Simulation summary

- fluorinated monoclinic HfO2(-111), with 18.3 F per nm², reaction Hf* + 4 F* + 4 NH3(g) → Hf vacancy + Hf(NH2)4(g) + 4 HF(g) at a top Hf atom (originally bonded to 6 F; already out on the surface, 6.3 Å from its lattice site), in a rebuilt form of the surface, 1.31 nm² cell: rev-vdW-DF2//r2SCAN+rVV10 (remark: r2SCAN+rVV10 missed its lab check on which materials etch; the surface has many rebuilt forms, and lower ones may exist; the surface is metastable, as it has a lower form) ΔE_overall per atom removed 6.88 eV
- ZnF2(110), reaction Zn* + 2 F* + H2O(g) → Zn vacancy + ZnF(OH)(g) + HF(g) at a top Zn atom (originally bonded to 5 F), 1.65 nm² cell: ωB97M-V//r2SCAN+rVV10 (remark: r2SCAN+rVV10 missed its lab check on which materials etch) ΔE_overall per atom removed 4.15 eV